DFT results

HfCuGa<sub>2</sub> intermetallic (space group P4/mmm) by r²SCAN -> n(Ga 4p) per atom summed over filled states 2.3, E<sub>F</sub>-referenced center of mass of the occupied Ga 4p partial DOS -3.63 eV
MgPtIn intermetallic (space group P-62m) by r²SCAN -> V/N 19.0 Å³ per atom
Hf<sub>3</sub>Pt<sub>12</sub>In intermetallic (space group P4/mmm) by r²SCAN -> shear modulus 98.4 GPa, modulus of elasticity 260 GPa, Poisson ratio (ν) 0.32, volumetric mass density 19.3 g/cm3, K 239 GPa, elastic anisotropy (universal index) 0.38
Mg<sub>2</sub>Au<sub>5</sub>Zn intermetallic (space group Pbam) by r²SCAN -> density of states at the Fermi level with spin-orbit coupling 0.26 per eV per atom
DyNiGa<sub>4</sub> intermetallic (space group Cmcm) by r²SCAN -> CIELAB lightness L* 82, CIELAB red-green coordinate a* 1, CIE 1976 b* coordinate 0.00, CIELAB chroma C* 1
Na<sub>2</sub>Ca(SO<sub>4</sub>)<sub>2</sub> (space group C2/c) by r²SCAN -> theoretical bandgap 6.47 eV
ordered Cs<sub>0.5</sub>K<sub>0.5</sub>H<sub>2</sub> (space group P1) by r²SCAN -> distance between nearest hydrogen atoms 0.76 Å, d<sub>NN</sub>(K–H) 2.60 Å, d<sub>NN</sub>(Cs–H) 2.98 Å
LiMgPdSn-type MnCoNiAl by r²SCAN -> unscreened free-electron (Drude) plasma energy 5.53 eV, energy of the lowest-lying plasmon 16.40 eV, solar-weighted absorptance of an optically thick sample 48 %, visible light transmission (VLT) through a 10 nm film 22 %, interband ε<sub>2</sub> averaged over 800–2500 nm 6.1
Ra2SrSc2O6 (space group I4/mmm) by r²SCAN -> energy offset between the first and second valence bands 0.12 eV
cobalt ruthenium oxide CoRuO<sub>4</sub> (space group P2<sub>1</sub>/c) by r2SCAN+U shifted to the HSE06 gap -> long-wavelength refractive index 3.52, ε<sub>∞</sub> 12.4, RI at 589 nm 4.43, Δn (long-wavelength limit) 0.059, birefringence value (Δn) at λ = 589 nm 0.514, threshold energy for direct absorption of 1 per micrometer 1.70 eV
Bi<sub>2</sub>CmTiNbO<sub>9</sub> (space group P2<sub>1</sub>) by r²SCAN -> d<sub>NN</sub>(Ti–O) 1.79 Å, d<sub>NN</sub>(Nb–O) 1.85 Å, d<sub>NN</sub>(Bi–O) 2.18 Å, Cm–O nearest-neighbor distance 2.34 Å
MgZn3(CO3)4 (space group R-3) by r²SCAN -> avg. Bader vol. (Mg) 4.7 Å³, avg. Bader vol. (Zn) 8.7 Å³, avg. Bader vol. (C) 2.8 Å³, avg. Bader vol. (O) 12.0 Å³
Ba4PdAu (space group P4/mmm) by r²SCAN -> λ at the reflectance dip 470 nm, R<sub>min</sub> at the reflectivity dip 13 %
AgPbH<sub>2</sub>Cl<sub>8</sub> (space group P-1) by r2SCAN+rVV10 -> electron DOS effective mass 12 mₑ, effective DOS N<sub>c</sub> (T = 300 K) 1.1e+21 per cm³, separation between the lowest conduction band and the next one of the same spin 0.64 eV, effective mass of holes 8.6 mₑ, m<sub>dh</sub>* 12 mₑ, effective density of states in the valence band at 300 K 1.1e+21 per cm³
thallium scandium sulfide Tl<sub>3</sub>ScS<sub>3</sub> (space group P2<sub>1</sub>/m) by r2SCAN+rVV10 -> m<sub>h</sub>* (∥ a) 0.22 mₑ, hole eff. mass (b direction) 0.42 mₑ
Ti10Sn6Sb (space group P-31m) by r²SCAN -> n(Sb 5s) per atom summed over filled states 1.5, E<sub>F</sub>-referenced center of mass of the occupied Sb 5s partial DOS -10.31 eV, n(Sb 5p) per atom summed over filled states 3.6, E<sub>F</sub>-referenced center of mass of the occupied Sb 5p partial DOS -3.62 eV